First-principles data

| formula | space group | functional | result |
|---|---|---|---|
| K3AlTe3 | P21/c | DFT (r2SCAN) | D_calc 3.26 g/cc; decomposition energy (negative if stable) -53 meV per atom; atomization energy per atom 2.98 eV atom⁻¹ |
| MgGe4V2O12 | P1 | r2SCAN+U | D_calc 4.43 g/cc; decomposition energy (negative if stable) 43 meV per atom |